Computed values

amorphous In-Ga oxide (In:Ga = 1:1), O atom (bonded to 2 In and 2 Ga at 1.95 to 2.65 Å), defect-free, quenched sample 1 / LAK on r2SCAN geometries (remark: such values missed their lab check; a learned potential made the glass) / nuclear quadrupole coupling constant C_Q of ¹⁷O: 3.16 MHz
free-standing (101) slab of polar orthorhombic (Pca21) Hf₀.₅Zr₀.₅O₂ with 3 cation layers, polar axis c, Hf and Zr in alternate planes, bare, faces named by its polarization as cut / r2SCAN+rVV10 (remark: this method missed its lab check; the film left that phase as it relaxed, and what it became depends on the search) / cation interlayer relaxation Δd_1,2 vs. bulk (counted from the P+ surface): -9.2 % / cation interlayer relaxation Δd_2,3 vs. bulk (counted from the P+ surface): -8.4 %